Computed values

Mg2PdSn2 (I41/amd)
functional: PET-OMAD-S (machine-learned potential)
stiffness matrix element C44: 23.62 GPa
Poisson's ratio (Voigt–Reuss–Hill average): 0.353
longitudinal sound speed in the polycrystalline material: 3.831 km/s
transverse elastic wave velocity in the polycrystal: 1.827 km/s
Debye temperature derived from elastic moduli: 220.7 K